Simulation summary

Within RPBE on r²SCAN geometries, an Os-for-B substitution in hafnium boride HfB2 (P6/mmm) (remark: not checked against measurements; may not be converged with the cell's size) is found to have a solution energy (against bulk Os and bulk B) of 6.58 eV.
Within r²SCAN on HSE06 geometries, a C–C defect pair (C_N–C_N) in zinc-blende BN (charge +1, spin 1/2, about C2v symmetry, nucleus: C with 3 B at 1.57 to 1.59 Å, part of the defect and with the most spin, mean of 2 alike) (remark: in a test radical the isotropic part was over 25% off the all-electron value) is found to have an isotropic ¹³C hyperfine coupling a of 17.8 MHz and an axial ¹³C hyperfine coupling b (A∥ = a + 2b) of 17.7 MHz.